Calculated properties

gas-phase protolysis NiCp2 + HCOOH → Ni(HCOO)Cp + CpH; ωB97X-D3(BJ); length of the new nickel–oxygen bond in the first reaction product 2.05 Å; Mayer bond index for the Ni-O bond formed in the first product 0.95; Hirshfeld partial charge on the Ni atom of the first product 0.33 e; interatomic distance R(H-C) of the newly created bond in the second product 1.11 Å; second-product Mayer bond order for the newly created H–C bond 0.92
amorphous HfO2 sandwiched between TiN(001) electrodes with 5.2 additional O atoms/nm², N atom (bonded to 6 Ti at 2.10 to 2.12 Å; 4.3 Å into the electrode from the electrode's outer plane) in a stack; LAK ΔSCF on r2SCAN geometries (remark: atoms' shifts narrowly missed their lab check; one small model of the interface; the stack has a lower, rebuilt form); N 1s XPS peak position in binding energy (EF = 0, calibrated to one measured peak) 397.23 eV; ΔEB(N 1s) relative to the mean line inside the electrode -0.01 eV
Mn substituting for Co at the Σ11 (113)[1-10] symmetric tilt grain boundary in fluorite CoSi2, number of solute atoms per unit GB area = 1.07 nm⁻²; LDA (remark: the functionals differ on the solute's moment); magnetic moment of the Mn solute 0.61 μB
ClF3 adsorbed on silicon (100)-(2×1) with one OH and one H on every dimer, the OH groups lined up on the same side of the row, adsorbed as the whole molecule, 0.85 per square nanometre; r2SCAN+rVV10 (remark: not checked against measurements; at best metastable, as a reacted form is lower in r2SCAN+rVV10); adsorption energy (negative if bound) -0.73 eV